Q: What does r2SCAN+rVV10 give for ordered TiSnS2.5Se1.5 (space group Pm)?
A: The average DOS within approximately ±0.4 eV of the Fermi level is 0.201 states/eV per atom.